DFT results

Q: What does r²SCAN+rVV10 give for the reaction HfH3* + F* + H2(g) → HfH4* + HF(g) at the added Hf atom (originally bonded to 6 F) on HfF4(100) with one added HfF4 unit (1.52 nm² cell) (remark: not checked against measurements)?
A: The reaction energy of the ligand's uptake is 1.55 eV.

Q: What does ωB97M-V//r²SCAN+rVV10 give for the reaction Al* + F* + SiH4(g) → AlH* + SiH3F(g) at a top Al atom (originally bonded to 6 F) on α-AlF3(01-12) at its sixfold site (1.92 nm² cell) (remark: not checked against measurements)?
A: The reaction energy of the ligand's uptake is 0.75 eV.

Q: What does RPBE//r²SCAN+rVV10 give for the reaction Hf(CO)* + CO(g) → Hf(CO)2* at a top Hf atom (originally bonded to 6 F; already out on the surface, 6.3 Å from its lattice site) on fluorinated m-HfO2(-111), F areal density 18.3 × 10¹⁴ cm⁻² (1.31 nm² cell of a rebuilt version of the surface) (remark: not checked against measurements; a state may be metastable; the surface has many rebuilt forms, and lower ones may exist; the surface is metastable, as it has a lower form)?
A: The reaction energy of the ligand's uptake is -0.01 eV.

Task: estimate the rev-vdW-DF2//r²SCAN+rVV10 result for the reaction Al(THF)* + THF(g) → Al(THF)2* at a top Al atom (originally bonded to 3 F and 3 O) on surface-fluorinated α-Al2O3(0001), 10.2 F nm⁻² (1.37 nm² cell of a rebuilt version of the surface) (remark: not checked against measurements; a state may be metastable; the surface has many rebuilt forms, and lower ones may exist).
Answer: reaction energy of the ligand's uptake -0.33 eV

Q: What does rev-vdW-DF2//r²SCAN+rVV10 give for the reaction Hf(NMe2)3* + F* + Ga(NMe2)3(g) → Hf(NMe2)4* + GaF(NMe2)2(g) at a top Hf atom (originally bonded to 6 F) on amorphous HfOF2 (1.39 nm² cell) (remark: not checked against measurements; one site of one small amorphous model)?
A: The reaction energy of the ligand's uptake is 0.81 eV.

Task: estimate the r²SCAN+rVV10 result for the reaction Ga* + F* + SiH4(g) → GaH* + SiH3F(g) at a top Ga atom (originally bonded to 3 N and 3 F) on GaN(0001) with 0.75 ML F (relative to top-layer Ga) (simulation cell with a 1.40 nm² cross-section parallel to the surface) (remark: not checked against measurements; the polar slab has an unscreened field).
Answer: reaction energy of the ligand's uptake -0.21 eV

Task: estimate the rev-vdW-DF2//r²SCAN+rVV10 result for the reaction Zr* + F* + HBr(g) → ZrBr* + HF(g) at a top Zr atom (originally bonded to 6 F) on amorphous ZrF4 (a-ZrF4) (simulation cell with a 1.39 nm² cross-section parallel to the surface) (remark: not checked against measurements; one site of one small amorphous model).
Answer: reaction energy of the ligand's uptake 0.28 eV

Task: estimate the rev-vdW-DF2//r²SCAN+rVV10 result for the reaction Ni* + Cl* + HNMe2(g) → Ni(NMe2)* + HCl(g) at the added Ni atom (originally bonded to 4 Cl) on NiCl2(10-14) + 1 NiCl2 unit (simulation cell with a 1.44 nm² cross-section parallel to the surface) (remark: not checked against measurements; its electronic state is in doubt).
Answer: reaction energy of the ligand's uptake 0.11 eV

Task: estimate the HSE06-D3(BJ)//r²SCAN+rVV10 result for the reaction Sn* + F* + C2H6(g) → Sn(C2H5)* + HF(g) at a top Sn atom (originally bonded to 6 F) on SnF4(001) (1.65 nm² cell) (remark: not checked against measurements).
Answer: reaction energy of the ligand's uptake -0.17 eV

Task: estimate the rev-vdW-DF2//r²SCAN+rVV10 result for the reaction GaI* + F* + SiI4(g) → GaI2* + SiFI3(g) at the added Ga atom (originally bonded to 6 F) on GaF3(01-12) + 1 GaF3 unit (simulation cell with a 2.01 nm² cross-section parallel to the surface) (remark: not checked against measurements).
Answer: reaction energy of the ligand's uptake -0.96 eV